DFT results

crystal & symmetry & theory & remark & energy of mixing from Cs2AgSbCl6 and K2AgSbCl6 in the Fm-3m structure [meV/atom] \\
\hline
CsKAgSbCl$_{6}$ & F-43m & r2SCAN & doubtful: it includes the strain energy of another functional's geometry & 0.792 \\